DFT results

When the reaction [C6H6N]* + Si(OH)(OtBu)3 → OH* + [C6H6N]Si(OtBu)3* (Si(OH)(OtBu)3 = tris(tert-butoxy)(hydroxy)silane) at a full inhibitor layer of aniline (bound by aniline → C6H6N* + ½ H2; 2.6 per nm²), less one molecule per cell, on clean (110) surface of molybdenum (1.54 nm² supercell) is calculated with r2SCAN+rVV10 (remark: not checked against measurements), the ΔE‡ relative to the separated reactants is 0.02 eV, the activation energy from the adsorbed state is 1.48 eV and the ΔE_r for forming the adsorbed products from the non-interacting reactants is -1.18 eV.
We ran transition-state theory on HSE06-D3(BJ)//r2SCAN+rVV10 on MoO2Cl2 adsorbed on a full inhibitor layer of phenol (bound by phenol + OH* → C6H5O* + H2O; 4.1 per nm²) on a-SiO2 (4.1 OH/nm²) (10 Pa gas pressure, 1.45 nm² cell) (remark: not checked against measurements; one patch of a glass that a learned potential made; the slab has a lower form; with estimated vibrations) and found that its log10 of the fractional coverage of physisorbed or chemisorbed intact molecules in equilibrium with the gas at 400 °C, not counting reactions is -8.7.
We ran r2SCAN+rVV10 on the reaction [C4H9S]* + GaMe3 → Me* + [C4H9S]GaMe2 (GaMe3 = trimethylgallium) at a full inhibitor layer of butanethiol (bound by BuSH + OH* → C4H9S* + H2O; 3.3 per nm²), less one molecule per cell, on a-HfO2 (6.7 OH/nm²) (1.19 nm² supercell) (remark: not checked against measurements; one patch of a glass that a learned potential made) and found that its ΔE, separated reactants → separated products is 1.83 eV.
We ran transition-state theory on optB88-vdW//r2SCAN+rVV10 on Mo(C6H6)2 adsorbed on clean (111) surface of copper (10 Pa gas pressure, 0.88 nm² cell) (remark: not checked against measurements; a structure isn't fully relaxed) and found that its log10 of the fractional coverage of physisorbed or chemisorbed intact molecules in equilibrium with the gas at 250 °C, not counting reactions is -2.5.